Calculated properties

compound & space group & functional & result \\
\hline
Sn$_5$C$_4$Ge & I$\bar{4}$ & optB88-vdW & calculated minimum direct band gap 0.194 eV \\
AgBSSe & I2$_1$2$_1$2$_1$ & r²SCAN+D4 & average volume per atom 17.3 A^3/atom \\